Simulation summary

crystal & space group & system & functional & remark & result \\
\hline
RbCdIrCl$_{6}$ & P312, No. 149 & (11$\bar{2}$0) slab, 6.5-Å-thick slab & DFT-HSE06 & - & ionization potential (IP) 7.19 eV \\
Cu3ZnAl2 & Imma & neutral Cu vacancy (14-fold site), 24-atom cell, from the pure elements & DFT-HSE06 & doubtful: it includes the strain energy of another functional's geometry & energy of formation 0.22 eV \\